Q: What does rev-vdW-DF2//r2SCAN+rVV10 give for the reaction Mo(CO)6 → Mo(CO)5* + CO* at a full inhibitor layer of hexanethiol (bound by HexSH → C6H13S* + ½ H2; 5.9 per nm²) on clean molybdenum (110) surface (1.54 nm² supercell) (remark: not checked against measurements; a structure isn't fully relaxed; the inhibitors move aside, over an unknown barrier; the top may be a constrained point on the way into the layer)?
A: The apparent barrier (transition state vs. separated reactants) is 5.01 eV and the ΔETS, inhibited minus uninhibited surface, each at its best site is 9.63 eV.

Task: estimate the optB88-vdW//r2SCAN+rVV10 result for the reaction O-H* + Hf(NO3)4 → O-Hf(NO3)3* + HNO3 at a full inhibitor layer of aniline (bound by aniline + OH* → C6H6N* + H2O; 4.2 per nm²), less one molecule per cell, on amorphous HfO2 with 6.7 OH per nm² (1.19 nm² cell) (remark: not checked against measurements; from a constrained structure, not a true saddle; one patch of a glass that a learned potential made).
Answer: apparent barrier (transition state vs. separated reactants) -0.60 eV, activation energy from the adsorbed state 0.39 eV and ΔETS, inhibited minus uninhibited surface, each at its best site 0.92 eV

Task: estimate the rev-vdW-DF2//r2SCAN+rVV10 result for the reaction [C4H9S]* + Si2Cl6 → Cl* + [C4H9S]Si(SiCl3)Cl2 at a full inhibitor layer of butanethiol (bound by BuSH → C4H9S* + ½ H2; 5.6 per nm²), less one molecule per cell, on clean TiN(100) surface (1.78 nm² supercell) (remark: not checked against measurements; the reference layer relaxed to a lower form).
Answer: apparent barrier (transition state vs. separated reactants) 1.79 eV and activation energy from the adsorbed state 2.20 eV

Q: What does optB88-vdW//r2SCAN+rVV10 give for the reaction [C5H8N]* + Hf(NMe2)4 → NMe2* + [C5H8N]Hf(NMe2)3* (Hf(NMe2)4 = tetrakis(dimethylamido)hafnium) at a full inhibitor layer of pentanenitrile (bound by BuCN → C5H8N* + ½ H2; 2.7 per nm²) on bare W(110) (1.48 nm² cell) (remark: not checked against measurements; the top may be a constrained point on the way into the layer)?
A: The apparent barrier (transition state vs. separated reactants) is 0.64 eV and the activation energy from the adsorbed state is 1.72 eV.

Task: estimate the optB88-vdW//r2SCAN+rVV10 result for the reaction [C8H17O3P]H* + HfCl4 → [C8H17O3P]HfCl3* + HCl at a full inhibitor layer of octylphosphonic acid (bound by OctPO3H2 + OH* → PC8H18O3* + H2O; 4.1 per nm²) on amorphous SiO₂ with 4.1 OH/nm² (1.45 nm² supercell) (remark: not checked against measurements; a higher saddle may lie on the way; from a constrained structure, not a true saddle; one patch of a glass that a learned potential made; the slab has a lower form; the top may be a constrained point on the way into the layer).
Answer: apparent barrier (transition state vs. separated reactants) -0.12 eV

Task: estimate the optB88-vdW//r2SCAN+rVV10 result for the reaction MoOCl4 → MoCl4* + O* on Ru(0001)-(1×1)-H with H in fcc sites (1.01 nm² supercell) (remark: r2SCAN+rVV10 missed its lab check on barriers).
Answer: apparent barrier (transition state vs. separated reactants) 0.77 eV

Task: estimate the r2SCAN+rVV10 result for the reaction Ru(EtCp)* + H2 → RuH(EtCp)* + H* (with that H on an atom that held the fragment) on hydroxylated monoclinic ZrO2(-111), with 4.5 bridging OH per nm², carrying the product of O-H* + Ru(EtCp)(dmpd) → O-Ru(EtCp)* + Hdmpd (1.33 nm² supercell) (remark: not checked against measurements; a barrierless path may exist; the reference surface relaxed to a lower form; the surface rearranged as it relaxed).
Answer: apparent barrier (transition state vs. separated reactants) 0.30 eV and maximum activation energy from any minimum along the reaction path 0.66 eV

Task: estimate the r2SCAN+rVV10 result for the reaction MoCl5 → MoCl4* + Cl* at a full inhibitor layer of butanethiol (bound by BuSH → C4H9S* + ½ H2; 5.6 per nm²), less one molecule per cell, on clean copper (110) surface (1.08 nm² supercell) (remark: not checked against measurements; the inhibitors move aside, over an unknown barrier; the top may be a constrained point on the way into the layer).
Answer: apparent barrier (transition state vs. separated reactants) -1.46 eV and ΔETS, inhibited minus uninhibited surface, each at its best site 3.46 eV